{"compound": "AlB3N4", "space_group": "Pmm2", "method": "PBE+D3(BJ)", "longest B–X distance (X = first-shell neighbor) [Å]": 1.579}
{"compound": "orthorhombic CrWB2", "space_group": "Amm2", "system": "+1.2% biaxial strain in the (100) plane", "method": "DFT-LDA", "longest B–X distance (X = first-shell neighbor) [Å]": 1.785, "strain perpendicular to the (100) plane [%]": -0.780}
{"compound": "orthorhombic AlB7N8", "space_group": "Pmm2", "system": "at 2 GPa", "method": "PBE+D3(BJ)", "longest B–X distance (X = first-shell neighbor) [Å]": 1.508, "volume change [%]": -5.429}
{"compound": "beta-tungsten monoboride", "system": "+0.75% uniaxial strain along [001]", "method": "r2SCAN meta-GGA", "longest B–X distance (X = first-shell neighbor) [Å]": 1.876, "⟨ε⊥⟩ [%]": -0.220}
{"compound": "AlB5N3P3", "space_group": "Cm", "system": "-2.4% biaxial strain in the (001) plane", "method": "PBE+D3(BJ)", "longest B–X distance (X = first-shell neighbor) [Å]": 1.877, "strain perpendicular to the (001) plane [%]": 1.200}
{"compound": "orthorhombic FeNiB2", "space_group": "Amm2", "method": "DFT-LDA", "longest B–X distance (X = first-shell neighbor) [Å]": 2.110}
{"compound": "orthorhombic CoNiB2", "space_group": "Amm2", "system": "-1.5% biaxial strain in the (001) plane", "method": "DFT (PBEsol)", "longest B–X distance (X = first-shell neighbor) [Å]": 2.130}
{"compound": "FeCoB2", "space_group": "P21/m", "system": "+1% uniaxial strain along [100]", "method": "DFT (PBE)", "longest B–X distance (X = first-shell neighbor) [Å]": 1.816, "⟨ε⊥⟩ [%]": -0.330}
{"compound": "orthorhombic BC2N", "space_group": "P2221", "system": "+1% uniaxial strain along [001]", "method": "DFT (PBEsol)", "longest B–X distance (X = first-shell neighbor) [Å]": 1.585, "⟨ε⊥⟩ [%]": -0.133}
{"compound": "monoclinic Al3B5N8", "space_group": "Cm", "system": "+2% uniaxial strain along [100]", "method": "r2SCAN meta-GGA", "longest B–X distance (X = first-shell neighbor) [Å]": 1.765, "⟨ε⊥⟩ [%]": -0.389}
{"compound": "orthorhombic Mg3B5C", "space_group": "Amm2", "method": "DFT (PBE)", "longest B–X distance (X = first-shell neighbor) [Å]": 1.779}
{"compound": "orthorhombic MoFe2B4", "space_group": "Immm", "method": "DFT (PBEsol)", "longest B–X distance (X = first-shell neighbor) [Å]": 2.063}
{"compound": "Mg3FeB8", "space_group": "Cmmm", "system": "+1% biaxial strain in the (001) plane", "method": "DFT (PBE)", "longest B–X distance (X = first-shell neighbor) [Å]": 1.805, "strain perpendicular to the (001) plane [%]": -0.226}
{"compound": "monoclinic MoFeB8", "space_group": "C2/m", "system": "-2.25% uniaxial strain along [010]", "method": "DFT (PBE)", "longest B–X distance (X = first-shell neighbor) [Å]": 2.035, "⟨ε⊥⟩ [%]": 0.398}
{"compound": "orthorhombic ScTaB4", "space_group": "Pmmm", "system": "-1% biaxial strain in the (001) plane", "method": "DFT (PBE)", "longest B–X distance (X = first-shell neighbor) [Å]": 1.816, "strain perpendicular to the (001) plane [%]": 0.311}
{"compound": "orthorhombic MoCo2B4", "space_group": "Immm", "system": "-3% biaxial strain in the (010) plane", "method": "DFT (PBEsol)", "longest B–X distance (X = first-shell neighbor) [Å]": 2.044, "strain perpendicular to the (010) plane [%]": 2.235}
{"compound": "RuB4", "space_group": "Pnnm", "system": "-1.2% uniaxial strain along [100]", "method": "DFT (PBE)", "longest B–X distance (X = first-shell neighbor) [Å]": 2.227, "⟨ε⊥⟩ [%]": 0.393}
{"compound": "monoclinic AlB2N3", "space_group": "C2/m", "system": "at 1 GPa", "method": "r2SCAN+rVV10", "longest B–X distance (X = first-shell neighbor) [Å]": 1.514, "volume change [%]": -2.503}
{"compound": "monoclinic B2NP", "space_group": "Cm", "system": "-0.75% biaxial strain in the (001) plane", "method": "DFT (PBEsol)", "longest B–X distance (X = first-shell neighbor) [Å]": 1.935, "strain perpendicular to the (001) plane [%]": 0.299}
{"compound": "monoclinic InBAlN3", "space_group": "P21", "system": "-2.4% uniaxial strain along [010]", "method": "DFT (PBEsol)", "longest B–X distance (X = first-shell neighbor) [Å]": 1.621, "⟨ε⊥⟩ [%]": 0.614}
{"compound": "beta-iron monoboride", "system": "+2.25% uniaxial strain along [010]", "method": "DFT (PBE)", "longest B–X distance (X = first-shell neighbor) [Å]": 1.816, "⟨ε⊥⟩ [%]": -0.870}
{"compound": "orthorhombic CoB (cobalt monoboride)", "space_group": "Pnma", "system": "at 5 GPa", "method": "r2SCAN meta-GGA", "longest B–X distance (X = first-shell neighbor) [Å]": 2.117, "volume change [%]": -1.465}
{"compound": "Cr3AlB4", "space_group": "Pmmm", "method": "DFT (PBEsol)", "longest B–X distance (X = first-shell neighbor) [Å]": 1.732}
{"compound": "WCr2B3", "space_group": "Amm2", "method": "DFT (PBEsol)", "longest B–X distance (X = first-shell neighbor) [Å]": 1.833}